Simulation summary

the gas-phase protolysis Ru(CH3)Cp(CO)2 + CH3OH → Ru(CH3O)Cp(CO)2 + CH4 was studied in ωB97X-D3(BJ), where its Ru–C bond distance (reacting bond, first reactant) equals 2.12 Å, its Mayer bond order of the reacting Ru-C bond in the first reactant equals 0.94, its Hirshfeld atomic charge on ruthenium in reactant 1 equals 0.33 e, its d(H–O) of the reacting bond in the second reactant equals 0.96 Å and its MBO of the reacting H–O bond in reactant 2 equals 0.98.

gaseous RuEt (name: ethylruthenium) was studied in ωB97X-D3(BJ) (remark: a species has a lower, rearranged form), where its center-to-ligand Ru-C separation equals 2.028 Å.